DFT results

| Formula | System | Functional | Remark | net per-cycle Ru growth at 200 °C [atoms/nm²] | net per-cycle Ru growth at 300 °C [atoms/nm²] | net per-cycle Ru growth at 400 °C [atoms/nm²] |
|---|---|---|---|---|---|---|
| thermal atomic layer deposition of ruthenium on Ru(0001) from ruthenium acetylacetonate (Ru(acac)3) and O$_3$ | doses: 10 Pa for 2 s then 100 Pa for 10 s, with 5 s purges, acac: acetylacetonate | a mean-field microkinetic model on optB88-vdW//rev-vdW-DF2 (worse than guessing on published processes) | this model missed its lab check; the model has no sink for the precursor's carbon, so any that stays limits growth; self-limited growth | 1.1 | 1.3 | 1.5 |